Task: estimate the r2SCAN result for As1 B2 Ru5 Sc2 (space group P4/mbm, no. 127).
Answer: per-atom electron population of the occupied Sc(3d) states 1.8, occupied Sc 3d band center relative to the Fermi level -2.22 eV, per-atom electron population of the occupied Ru(4d) states 7.3, occupied Ru 4d band center relative to the Fermi level -2.46 eV, per-atom electron population of the occupied B(2p) states 2.4 and occupied B 2p band center relative to the Fermi level -3.92 eV

Task: estimate the r2SCAN result for Ga4 Ir5 Ru1 (space group P4/mmm, no. 123).
Answer: per-atom electron population of the occupied Ga(4p) states 2.2 and occupied Ga 4p band center relative to the Fermi level -5.17 eV

Task: estimate the r2SCAN result for YScP2 (space group R-3m).
Answer: per-atom electron population of the occupied Y(4d) states 2.0, per-atom electron population of the occupied Sc(3d) states 1.7, per-atom electron population of the occupied P(3p) states 4.0 and occupied P 3p band center relative to the Fermi level -2.37 eV

Task: estimate the r2SCAN result for Ba20 Ga5 O44 Rh7 (space group Pm, no. 6).
Answer: per-atom electron population of the occupied Rh(4d) states 6.8, occupied Rh 4d band center relative to the Fermi level -4.17 eV, per-atom electron population of the occupied O(2p) states 5.1 and occupied O 2p band center relative to the Fermi level -2.74 eV

Task: estimate the r2SCAN result for TiTa4Ir5 (space group P4/mmm).
Answer: per-atom electron population of the occupied Ti(3d) states 2.8, occupied Ti 3d band center relative to the Fermi level -3.05 eV, per-atom electron population of the occupied Ta(5d) states 3.9, occupied Ta 5d band center relative to the Fermi level -2.95 eV, per-atom electron population of the occupied Ir(5d) states 7.9 and occupied Ir 5d band center relative to the Fermi level -3.51 eV

Task: estimate the r2SCAN result for Ca2Ir3PtGa4 (space group P-4m2).
Answer: per-atom electron population of the occupied Ga(4p) states 2.3 and occupied Ga 4p band center relative to the Fermi level -3.57 eV

Q: What does r2SCAN give for Ga3 Mn1 Nb2 (space group R3̄m, no. 166)?
A: The per-atom electron population of the occupied Ga(4p) states is 2.4 and the occupied Ga 4p band center relative to the Fermi level is -4.08 eV.

Q: What does r2SCAN give for Ag6Au2In (space group C2/c)?
A: The per-atom electron population of the occupied In(5p) states is 2.6 and the occupied In 5p band center relative to the Fermi level is -3.57 eV.

Q: What does r²SCAN+rVV10 give for C₆H₁₈Cl₂O₆P₂Pd (space group Cc, no. 9)?
A: The per-atom electron population of the occupied P(3p) states is 1.6, the VBM-referenced center of mass of the occupied P 3p partial DOS is -5.36 eV, the per-atom electron population of the occupied O(2p) states is 4.5, the VBM-referenced center of mass of the occupied O 2p partial DOS is -4.03 eV, the per-atom electron population of the occupied Cl(3p) states is 5.6 and the VBM-referenced center of mass of the occupied Cl 3p partial DOS is -0.86 eV.

Q: What does r2SCAN give for Ba1 Hg1 O2 (space group R3̄m, no. 166)?
A: The per-atom electron population of the occupied Ba(5p) states is 5.9, the VBM-referenced center of mass of the occupied Ba 5p partial DOS is -10.40 eV, the per-atom electron population of the occupied Hg(5d) states is 9.6, the VBM-referenced center of mass of the occupied Hg 5d partial DOS is -6.11 eV, the per-atom electron population of the occupied O(2p) states is 5.3 and the VBM-referenced center of mass of the occupied O 2p partial DOS is -1.41 eV.

Task: estimate the r²SCAN+rVV10 result for C₁₈H₁₄Cl₂PdSe₂ (space group P1̄, no. 2).
Answer: per-atom electron population of the occupied Cl(3p) states 5.6 and VBM-referenced center of mass of the occupied Cl 3p partial DOS -1.72 eV

Task: estimate the r²SCAN+rVV10 result for F2 O6 P2 Pt1 (space group P3̄, no. 147).
Answer: per-atom electron population of the occupied Pt(5d) states 7.6, VBM-referenced center of mass of the occupied Pt 5d partial DOS -3.44 eV, per-atom electron population of the occupied P(3p) states 1.0, VBM-referenced center of mass of the occupied P 3p partial DOS -5.93 eV, per-atom electron population of the occupied O(2p) states 5.0 and VBM-referenced center of mass of the occupied O 2p partial DOS -3.58 eV

Task: estimate the r²SCAN+rVV10 result for Au3SnBi3 (space group R-3).
Answer: per-atom electron population of the occupied Bi(6s) states 1.9, occupied Bi 6s band center relative to the Fermi level -11.04 eV, per-atom electron population of the occupied Bi(6p) states 3.2 and occupied Bi 6p band center relative to the Fermi level -3.10 eV

Q: What does r²SCAN+rVV10 give for Ba1 Cl9 Cs3 Hg2 (space group P3̄m1, no. 164)?
A: The per-atom electron population of the occupied Cl(3p) states is 5.7 and the VBM-referenced center of mass of the occupied Cl 3p partial DOS is -1.53 eV.

Q: What does r2SCAN give for Gd1 Ho1 O2 Se1 (space group P3m1, no. 156)?
A: The per-atom electron population of the occupied Gd(5d) states is 1.4, the VBM-referenced center of mass of the occupied Gd 5d partial DOS is -3.44 eV, the per-atom electron population of the occupied Gd(4f) states is 7.1, the VBM-referenced center of mass of the occupied Gd 4f partial DOS is -3.81 eV, the per-atom electron population of the occupied Ho(5d) states is 1.4 and the VBM-referenced center of mass of the occupied Ho 5d partial DOS is -3.44 eV.

Task: estimate the r²SCAN+U result for F6 Fe3 O8 P3 Rb1 (space group C2/c, no. 15).
Answer: per-atom electron population of the occupied Rb(4p) states 6.0, VBM-referenced center of mass of the occupied Rb 4p partial DOS -10.85 eV, per-atom electron population of the occupied Fe(3d) states 6.2, VBM-referenced center of mass of the occupied Fe 3d partial DOS -3.42 eV, per-atom electron population of the occupied P(3p) states 1.0 and VBM-referenced center of mass of the occupied P 3p partial DOS -7.44 eV